First-principles data

Crystal & Space group & System & Method & Remark & Result \\
\hline
ordered Al0.5In0.5GaO3 & R3 & - & DFT-PBE & - & electron band mass 0.24 mₑ \\
SrInCrO4 & I4mm & - & DFT-r2SCAN & not the ground state & volume per atom 12.4 Å³/atom \\
ErAuAl & F-43m & - & DFT-r2SCAN & - & net magnetization 1.12 μ_B/atom \\
ordered Hf0.75Ti0.25N & Pmm2 & - & DFT-PBE & doubtful & near-Fermi-level density of states (DOS, window half-width ≈ 0.2 eV) 0.291 states/eV per atom \\
Sn5SbAs6 & Cm & under biaxial strain of +1% in the (100) plane & PBE+D3(BJ) & doubtful: it includes the strain energy of another functional's geometry & ΔE vs. the undeformed cell 4.256 meV atom⁻¹ \\
BaSrHf2O6 & Fm-3m & - & revPBE & - & calculated minimum direct band gap 3.745 eV \\
AgAsO3 & C2/c & +5.4% shear strain between [100] and [010] & PBE+D4 & doubtful: it includes the strain energy of another functional's geometry & ΔE vs. the undeformed cell 0.743 meV atom⁻¹ \\
MnFe2Co2 & Imm2 & - & DFT-PBEsol & doubtful & lattice parameter a 2.433 angstrom; lattice parameter b 3.453 angstrom; lattice constant c 12.23 angstrom; density 9.195 g/cm^3; average nearest-neighbour interatomic distance 2.427 angstrom; shortest Co–neighbor distance in the first coordination shell 2.418 angstrom \\
WCr3O12 & Pm & (001) plane strained biaxially by +3%, remaining dimensions unchanged & r²SCAN+rVV10 & - & calculated minimum direct band gap 1.412 eV \\
HfZrNbN3 & Imm2 & under biaxial strain of +0.8% in the (001) plane & DFT-PBE & - & volume per atom 11.6 Å³/atom \\
RhCu & P-6m2 & under biaxial strain of +2% in the (0001) plane & DFT-PBEsol & - & strain component in the direction normal to (0001) -1.521 % \\
AgCu4In & P-6m2 & - & MACE-MPA-0 (machine-learned potential) & - & lowest ω_opt(Γ) (< 0 if imaginary) -70.20 cm^-1 \\